| formula | space group | functional | remark | highest Γ-point phonon frequency [cm⁻¹] |
|---|---|---|---|---|
| SrAs2O6 | P-31m | r2SCAN | without LO-TO splitting | 751 |
| Cs2SnF6 | P-3m1 | HSE06 | without LO-TO splitting | 560 |
| monoclinic HfAl2O5 | P2/m | r2SCAN | without LO-TO splitting | 1114 |
| famatinite-type In0.25Ga0.75P | - | r2SCAN | without LO-TO splitting | 388 |
| Li4UO5 | I4/m | r²SCAN+rVV10 | without LO-TO splitting | 719 |
| monoclinic NH4Na2I3 | Cm | r²SCAN+rVV10 | without LO-TO splitting | 3492 |
| orthorhombic TaCsB2O6 | Pmn21 | r2SCAN | without LO-TO splitting | 1531 |
| triclinic TcVO6 | P1 | r2SCAN | without LO-TO splitting | 1000 |
| Li2SeO4·H2O | P21 | r2SCAN | without LO-TO splitting | 3670 |
| Na3GaAl2F12 | P1 | r2SCAN | without LO-TO splitting | 693 |
| orthorhombic NiSiSe | Pca21 | r²SCAN+rVV10 | without LO-TO splitting | 383 |
| rhombohedral ordered W0.5Mo0.5O3 | R3 | r²SCAN+rVV10 | without LO-TO splitting | 1038 |
| monoclinic Zn3K2O4 | C2/c | r2SCAN | without LO-TO splitting | 640 |
| trigonal MoVNaO6 | P3 | r2SCAN | without LO-TO splitting | 880 |
| rhombohedral HfHgF6 | R-3 | r2SCAN | without LO-TO splitting | 618 |
| monoclinic Na2H4O6 | C2/m | HSE06 | without LO-TO splitting | 2765 |